{"compound": "cubic Au₃Cu", "space_group": "Pm3̄m, cubic", "system": "-1% biaxial strain in the (111) plane", "method": "GGA-PBEsol", "remark": "doubtful", "mean density of states in a window of roughly ±0.2 eV centred on E_F [states/eV per atom]": 0.304, "⟨v_F⟩ [10⁵ m/s]": 8.578, "strain-induced change in total energy [meV per atom]": 1.231}
{"compound": "tetragonal Pt₄NiCu₅", "space_group": "P4/mmm, tetragonal", "system": "+1% biaxial strain in the (001) plane", "method": "DFT-LDA", "remark": "doubtful", "mean density of states in a window of roughly ±0.2 eV centred on E_F [states/eV per atom]": 1.149, "maximum atom-resolved spin moment [μ_B]": 0.000}
{"compound": "hexagonal PdSn", "space_group": "P6/mmm, hexagonal", "system": "on the lattice of AgSn", "method": "vdW-DF-cx", "remark": "doubtful", "mean density of states in a window of roughly ±0.2 eV centred on E_F [states/eV per atom]": 0.732}
{"compound": "Ca4LiSn2", "space_group": "R-3m", "method": "r²SCAN", "mean density of states in a window of roughly ±0.2 eV centred on E_F [states/eV per atom]": 0.423}
{"compound": "hexagonal MoN (molybdenum mononitride)", "space_group": "P6₃/mmc, hexagonal", "system": "+2.4% uniaxial strain along [1-100]", "method": "r²SCAN", "mean density of states in a window of roughly ±0.2 eV centred on E_F [states/eV per atom]": 0.370, "strain-induced change in total energy [meV per atom]": 9.187, "uniaxial stress (+ tensile, − compressive) [GPa]": 12.05}
{"compound": "hexagonal Hf₄AuGeC₂", "space_group": "P6̄m2, hexagonal", "method": "GGA-PBEsol", "mean density of states in a window of roughly ±0.2 eV centred on E_F [states/eV per atom]": 0.445, "Voigt–Reuss–Hill shear modulus [GPa]": 81.34, "Young's modulus (Voigt–Reuss–Hill average) [GPa]": 210.4, "elastic modulus C11 [GPa]": 291.6, "elastic modulus C12 [GPa]": 102.0, "elastic modulus C13 [GPa]": 111.0}
{"compound": "cubic HoGa₂ (holmium digallide)", "space_group": "Fd3̄m, cubic", "experiment": "HoGa2 (P6/mmm): ordered moment = 9.5 μB (for Ho, 4.2 K)", "method": "r²SCAN", "remark": "doubtful: the cells may be in different spin or electronic states, so their differences needn't come from the stated change", "mean density of states in a window of roughly ±0.2 eV centred on E_F [states/eV per atom]": 2.414, "spin polarization near the Fermi level [%]": -77.84, "maximum atom-resolved spin moment [μ_B]": 3.508}
{"compound": "gamma′-TiCo₃", "system": "+0.75% uniaxial strain along [111]", "method": "r²SCAN", "remark": "doubtful", "mean density of states in a window of roughly ±0.2 eV centred on E_F [states/eV per atom]": 0.836, "⟨v_F⟩ [10⁵ m/s]": 2.786, "spin polarization near the Fermi level [%]": -92.25, "maximum atom-resolved spin moment [μ_B]": 1.281, "strain-induced change in total energy [meV per atom]": 0.575, "uniaxial stress (+ tensile, − compressive) [GPa]": 2.507}
{"compound": "hexagonal CaPt₃Si₂", "space_group": "P6/mmm, hexagonal", "method": "rMS-RPBEl", "mean density of states in a window of roughly ±0.2 eV centred on E_F [states/eV per atom]": 0.460}
{"compound": "cubic ScIrCoGe", "space_group": "F4̄3m, cubic", "system": "at 15 GPa", "method": "DFT-LDA", "mean density of states in a window of roughly ±0.2 eV centred on E_F [states/eV per atom]": 0.531, "⟨v_F⟩ [10⁵ m/s]": 3.192, "spin polarization near the Fermi level [%]": 15.56, "maximum atom-resolved spin moment [μ_B]": 0.754}
{"compound": "tetragonal Nb₅Ir₄Pd", "space_group": "P4/mmm, tetragonal", "system": "+1% uniaxial strain along [001]", "method": "r²SCAN", "mean density of states in a window of roughly ±0.2 eV centred on E_F [states/eV per atom]": 0.788, "strain-induced change in total energy [meV per atom]": 1.472, "uniaxial stress (+ tensile, − compressive) [GPa]": 3.234}
{"compound": "infinite-layer SrCuO₂", "method": "r²SCAN", "mean density of states in a window of roughly ±0.2 eV centred on E_F [states/eV per atom]": 0.174, "⟨v_F⟩ [10⁵ m/s]": 6.910}
{"compound": "trigonal Fe₃CoPdMn", "space_group": "P3m1, trigonal", "system": "at 5 GPa", "method": "DFT-LDA", "mean density of states in a window of roughly ±0.2 eV centred on E_F [states/eV per atom]": 1.397, "spin polarization near the Fermi level [%]": -15.62, "maximum atom-resolved spin moment [μ_B]": 2.927}
{"compound": "tetragonal MoW₆Al", "space_group": "P4/mmm, tetragonal", "method": "r²SCAN", "mean density of states in a window of roughly ±0.2 eV centred on E_F [states/eV per atom]": 0.540}
{"compound": "hexagonal HgBeP", "space_group": "P6₃/mmc, hexagonal", "method": "optPBE-vdW", "mean density of states in a window of roughly ±0.2 eV centred on E_F [states/eV per atom]": 0.356}
{"compound": "orthorhombic Y₂MnRu₂", "space_group": "Immm, orthorhombic", "method": "r²SCAN", "mean density of states in a window of roughly ±0.2 eV centred on E_F [states/eV per atom]": 0.603, "spin polarization near the Fermi level [%]": 17.26, "Voigt–Reuss–Hill shear modulus [GPa]": 36.54, "Young's modulus (Voigt–Reuss–Hill average) [GPa]": 97.94, "maximum atom-resolved spin moment [μ_B]": 3.924, "polycrystalline Poisson's ratio ν (Hill average)": 0.340}